DFT results

r2SCAN run on 4H-zinc monosulfide finished: static relative permittivity = 8.5; vs lab value: ZnS (F-43m): static permittivity = 8 (polycrystal, hot-pressed, at 8.5-12 GHz)
HSE06 run on trigonal Zn3Li2 [P-3m1, #164] finished: volume per atom = 16.7 Å^3/atom